Simulation summary

crystal & symmetry & system & functional & result \\
\hline
calcium vanadium oxide Ca3V2O8 & R-3m & holes in the valence band & r2SCAN + SOC & Seebeck coefficient α for a doping density of 1e+18/cm³ at 600 K 789 μV/K; Seebeck coefficient α for a doping density of 1e+19/cm³ at 600 K 590 μV/K; Seebeck coefficient α for a doping density of 1e+20/cm³ at 600 K 394 μV/K; Seebeck coefficient α for a doping density of 1e+21/cm³ at 600 K 209 μV/K \\
NaAlSi3O8 & P-1 & n-type conduction & HSE06 + SOC & Seebeck coefficient α for a doping density of 1e+18/cm³ at 600 K -492 μV/K; Seebeck coefficient α for a doping density of 1e+19/cm³ at 600 K -296 μV/K; Seebeck coefficient α for a doping density of 1e+20/cm³ at 600 K -122 μV/K \\
SrY2S4 & Pnma & electrons & HSE06 + SOC & Seebeck coefficient α for a doping density of 1e+18/cm³ at 600 K -520 μV/K; Seebeck coefficient α for a doping density of 1e+19/cm³ at 600 K -323 μV/K; Seebeck coefficient α for a doping density of 1e+20/cm³ at 600 K -144 μV/K; Seebeck coefficient α for a doping density of 1e+21/cm³ at 600 K -43 μV/K \\
magnesium zinc telluride MgZnTe2 & R3m & n-type conduction & HSE06 + SOC & Seebeck coefficient α for a doping density of 1e+18/cm³ at 600 K -342 μV/K; Seebeck coefficient α for a doping density of 1e+19/cm³ at 600 K -161 μV/K; Seebeck coefficient α for a doping density of 1e+20/cm³ at 600 K -55 μV/K \\
Cu2HgGeSeS3 & Cm & holes in the valence band & HSE06 + SOC & Seebeck coefficient α for a doping density of 1e+18/cm³ at 600 K 636 μV/K; Seebeck coefficient α for a doping density of 1e+19/cm³ at 600 K 440 μV/K; Seebeck coefficient α for a doping density of 1e+20/cm³ at 600 K 258 μV/K; Seebeck coefficient α for a doping density of 1e+21/cm³ at 600 K 115 μV/K \\
double perovskite Sr2InSbO6 & - & n-type conduction & r2SCAN + SOC & Seebeck coefficient α for a doping density of 1e+18/cm³ at 600 K -458 μV/K; Seebeck coefficient α for a doping density of 1e+19/cm³ at 600 K -264 μV/K; Seebeck coefficient α for a doping density of 1e+20/cm³ at 600 K -100 μV/K \\
lead zirconium titanium oxide Pb3ZrTi2O9 & Cm & holes in the valence band & HSE06 + SOC & Seebeck coefficient α for a doping density of 1e+18/cm³ at 600 K 581 μV/K; Seebeck coefficient α for a doping density of 1e+19/cm³ at 600 K 383 μV/K; Seebeck coefficient α for a doping density of 1e+20/cm³ at 600 K 194 μV/K; Seebeck coefficient α for a doping density of 1e+21/cm³ at 600 K 52 μV/K \\
scheelite-type ThGeO4 & - & holes in the valence band & HSE06 + SOC & Seebeck coefficient α for a doping density of 1e+18/cm³ at 600 K 826 μV/K; Seebeck coefficient α for a doping density of 1e+19/cm³ at 600 K 627 μV/K; Seebeck coefficient α for a doping density of 1e+20/cm³ at 600 K 429 μV/K; Seebeck coefficient α for a doping density of 1e+21/cm³ at 600 K 235 μV/K \\